| Compound | Space group | System | Functional | Remark | Result |
|---|---|---|---|---|---|
| Ba₃OS₂ | P-3m1, no. 164 | uniaxial strain ∥ [1-100]: +2.4%, transverse dimensions constant | LDA | - | calculated minimum direct band gap 1.939 eV |
| In6WO12 | R-3 | +3% biaxial strain in the (0001) plane, other dimensions held | r²SCAN | without LO-TO splitting | maximum zone-center phonon frequency (no LO-TO splitting) 785 1/cm |